First-principles data

formula; space group; method; K [GPa]; AU
Sr3Ag2Au4; C2/m; r²SCAN; 49.6; 0.60